DFT results

rSCAN run on Pt3CdO6 (Cmmm, orthorhombic), constrained to the Pt3ZnO6 lattice (remark: doubtful) finished: reciprocal of the direction-averaged inverse hole effective mass = 0.831 m₀
LDA run on Mg5SnO6 (Cm) (remark: doubtful) finished: reciprocal of the direction-averaged inverse hole effective mass = 4.029 m₀
PBE run on Hf2ZrSi3N8 (P1) finished: reciprocal of the direction-averaged inverse hole effective mass = 1.551 m₀
r2SCAN+D3(BJ) run on CdI2-type MgI2 (P-3m1) finished: reciprocal of the direction-averaged inverse hole effective mass = 0.760 m₀